## ordered Mg0.4Cd0.4Hg0.2Se0.2Te0.8 (space group C2)
PBEsol+D3 results
energy relative to the composition-weighted average of Cd4HgSeTe4 and Mg4HgSeTe4 in their I-4 forms: 1.326 meV atom⁻¹